Computed values

Q: What does rev-vdW-DF2 give for the WSSe-on-MoSe<sub>2</sub> bilayer in metal-over-metal AbA CbC stacking (Se-W-S, Se facing MoSe<sub>2</sub>) (stacking sequence read from the bottom up, capital letters denote anions, lattice-matched by strain) (remark: not checked against measurements)?
A: The electrostatic potential jump from the vacuum below to the vacuum above is -670.9 mV, the rigid-layer shear mode frequency is 10.7 cm-1 and the layer-breathing phonon frequency with the layers treated as rigid is 25.8 cm-1.

Q: What does optB86b-vdW give for an antiparallel bilayer of SnS2 on GaS midway between AbbA BaC and AbbA CbA stacking (stacking sequence read from the bottom up, capital letters denote anions, lattice-matched by strain) (remark: not checked against measurements)?
A: The electrostatic potential jump from the vacuum below to the vacuum above is -43.7 mV.